Calculated properties

With r2SCAN+rVV10, we obtain for Rb2HgUCl6 [P21/m] a U local moment of 1.87 Bohr magnetons.
With r2SCAN+SOC, we obtain for TiMnRuGe [I-4m2] a magnetic anisotropy energy (MAE) of 0.11 meV per magnetic atom.
With r2SCAN+SOC, we obtain for tetragonal intermetallic Ti₃Mn₂Co [P4/mmm] an orbital magnetic moment of manganese with spins along c of 0.012 Bohr magnetons, a μ_orb of Mn (spins ∥ a) of 0.015 Bohr magnetons and a μ_orb of Co (spins ∥ a) of 0.029 Bohr magnetons.
Calculations on orthorhombic intermetallic NbFePd₄ [Pmmm] with r2SCAN+SOC yield a magneto-crystalline anisotropy energy density K_MCA of 0.080 MJ/m³ and a magnetic anisotropy energy (MAE) of 0.045 meV per magnetic atom.
Calculations on rhombohedral rubidium thallium uranium sulfide (RbTl₂U₃S₈) [R3m] with HSE06 yield a theoretical VBM–CBM gap of 1.40 eV.
With r2SCAN, we obtain for cubic intermetallic Nb₆AlSn [Pm3̄] a B/G ratio of 2.64, a shear sound velocity of 2.80 km s⁻¹, an average acoustic velocity of 3.14 km s⁻¹ and a Debye temperature of 356 K.
Calculations on hexagonal intermetallic MnCu₄In [P6₃mc] with r2SCAN+SOC yield a magneto-crystalline anisotropy energy density K_MCA of -0.039 MJ/m³ and a magnetic anisotropy energy (MAE) of -0.020 meV per magnetic atom.
Calculations on valence-band holes in trigonal BiTe (bismuth monotelluride) [P3̄m1] with r2SCAN+SOC (remark: The undoped crystal's own electrons and holes change the coefficient by 10 μV/K or more up to 10²⁰ per cm³ at 300 K, up to 10²⁰ at 600 K and up to 10²⁰ at 900 K, and the second set's often at heavier doping and lower temperature too. Those values, of which some even have their sign reversed, hang on the overlap, and on giving electrons and holes the same relaxation time. r2SCAN can close a real gap. HSE06 gives these bands no gap) yield a Seebeck coefficient S at T = 600 K and doping concentration 1e+18 cm⁻³ of 7 uV/K and a Seebeck coefficient S at T = 600 K and doping concentration 1e+19 cm⁻³ of 12 uV/K.
Calculations on monoclinic copper iron selenide (CuFeSe₄) [P2₁/c] with r2SCAN+SOC yield a m_orb(Fe) for M ∥ [1 0 −0.23] of 0.078 Bohr magnetons.
Calculations on orthorhombic rhodium vanadium germanide (Rh₂VGe) [Pmmn] with r2SCAN+SOC yield a m_orb(V) for M ∥ [1 0.69 0] of 0.007 Bohr magnetons.
With r2SCAN+SOC, we obtain for ZrTa2Co9 [R-3m] a magneto-crystalline anisotropy energy density K_MCA of -0.12 MJ/m³ and a magnetic anisotropy energy (MAE) of -0.012 meV per magnetic atom.
With r2SCAN with HSE06 band edges, we obtain for Mg substituting for In in monoclinic InLi₄AsO₆ [C2] (under the most favorable growth conditions for the defect) (remark: further charges may be stable) an E_form (EF at midgap) of -0.38 eV.
With r2SCAN with HSE06 band edges, we obtain for a Sr self-interstitial in hexagonal Sr₂NO₆H₃ [P6̄2m] (remark: further charges may be stable) a ZPL (h⁺ capture at q = +1) of 2.38 eV.
With r2SCAN with HSE06 band edges, we obtain for a Zn self-interstitial in tetragonal Zn₂TiO₄ (zinc orthotitanate) [P4₃22] (under the most favorable growth conditions for the defect) (remark: further charges may be stable) an E_form (EF at midgap) of 0.43 eV.
Calculations on tetragonal barium iridium zinc germanide (BaIrZn₂Ge) [P4/mmm] with r2SCAN yield an abs(CQ) for Ir of 96.7 MHz and a highest-frequency Ir NQR line of 48.3 MHz.
With r2SCAN, we obtain for tetragonal Al₂MgSiN₄ [I4̄2m] (remark: signs depend on the cell's orientation) a Pockels tensor component r63 (electronic part) of 0.07 pm/V and a Pockels tensor component r41 (electronic part) of 0.07 pm/V.
With r2SCAN, we obtain for tetragonal intermetallic CrPdPt₂ [P4/mmm] a platinum electric field gradient (EFG) asymmetry parameter of 0.14.
With r2SCAN+SOC, we obtain for cubic calcium chromium niobium oxide (Ca₂CrNbO₆) [Fm3̄m] a magneto-crystalline anisotropy energy density K_MCA of -0.017 MJ/m³.
Calculations on the 197Au Mössbauer resonance in rhombohedral rubidium gold chloride (RbAuCl₂) [R3̄m] with r2SCAN+rVV10 yield an Au quadrupole splitting of -4.21 mm/s, a Vzz at the Au nucleus of -39.7 ×10²¹ V/m² and a gold electric field gradient (EFG) asymmetry parameter of 0.00.
Calculations on MnFePt6 [P4/mmm] with r2SCAN+SOC yield an orbital magnetic moment of manganese with spins along c of 0.022 Bohr magnetons, an orbital magnetic moment of iron with spins along c of 0.069 Bohr magnetons, a μ_orb of Mn (spins ∥ a) of 0.027 Bohr magnetons and a μ_orb of Fe (spins ∥ a) of 0.061 Bohr magnetons.
Calculations on LaAgAu4 [F-43m] with r2SCAN yield a Vzz at the Au nucleus of -22.3 ×10²¹ V/m², a gold electric field gradient (EFG) asymmetry parameter of 0.00, an abs(CQ) for Au of 296 MHz and a highest-frequency Au NQR line of 148 MHz.
With r2SCAN, we obtain for the 197Au Mössbauer spectrum of Ca3AgAu4 [P4/mmm] an Au quadrupole splitting of 1.32 mm/s, a Vzz at the Au nucleus of 10.9 ×10²¹ V/m² and a gold electric field gradient (EFG) asymmetry parameter of 0.94.
Calculations on tetragonal intermetallic NbMnGa₂ [P4/mmm] with r2SCAN+SOC yield a magneto-crystalline anisotropy energy density K_MCA of 0.049 MJ/m³ and a magnetic anisotropy energy (MAE) of 0.019 meV per magnetic atom.
Calculations on vanadium substituting for Cu in tetragonal copper mercury aluminum selenide (CuHg₂AlSe₄) [I4̄] with HSE06 (remark: further charges may be stable) yield a (2+/+) defect level above the top of the valence band of 0.46 eV and a (2+/+) defect level below the bottom of the conduction band of 0.41 eV.
Calculations on trigonal potassium zinc fluoride (K₃Zn₂F₉) [P3̄m1] with HSE06 yield a largest unsigned sphere-projected magnetic moment among zinc sites of 0.24 Bohr magnetons and a largest unsigned sphere-projected magnetic moment among fluorine sites of 0.22 Bohr magnetons.
Calculations on V on Li's site in Li2CN2 [I4/mmm] with r2SCAN with HSE06 band edges yield a (-/2-) defect level below the bottom of the conduction band of 0.08 eV.
With r2SCAN, we obtain for Nb3Cu on amorphous SiO2 (remark: a learned potential made the glass) a W_sep (unrelaxed) of 1.677 J m-2.
Calculations on monoclinic copper indium molybdenum oxide (CuInMo₂O₈) [C2/c] with GW (G0W0@r2SCAN) yield a theoretical Eg^dir of 0.80 eV, a Z factor at the valence band edge of 0.56, a QP weight at the CBM of 0.67, a theoretical band gap including spin-orbit coupling of 0.69 eV and a theoretical minimum vertical band gap in the presence of SOC of 0.79 eV.
With r2SCAN+rVV10, we obtain for monoclinic HgB₂F₆ [C2/c] a Vzz at the Hg nucleus of 6.39 ×10²¹ V/m², a mercury electric field gradient (EFG) asymmetry parameter of 0.03, an abs(CQ) for Hg of 59.8 MHz, a highest-frequency Hg NQR line of 29.9 MHz and a Vzz at the B nucleus of 2.68 ×10²¹ V/m².
With r2SCAN+rVV10 with HSE06 band edges, we obtain for the 2D heterostructure BiTeCl/MoS₂ a conduction-band offset (top layer minus the bottom layer) of -1.657 eV.
Calculations on rhombohedral potassium neptunium plutonium telluride (K₃NpPu₃Te₈) [R3̄m] with r2SCAN+rVV10 yield a mean Bader atomic volume of potassium of 22.8 Å3, a mean Bader atomic volume of neptunium of 22.4 Å3, a mean Bader atomic volume of plutonium of 23.5 Å3 and a mean Bader atomic volume of tellurium of 50.6 Å3.
With r2SCAN+rVV10, we obtain for trigonal thallium mercury scandium bromide (TlHgScBr₆) [P312] a Vzz at the Hg nucleus of 0.77 ×10²¹ V/m², a mercury electric field gradient (EFG) asymmetry parameter of 0.00, an abs(CQ) for Hg of 7.23 MHz and a highest-frequency Hg NQR line of 3.61 MHz.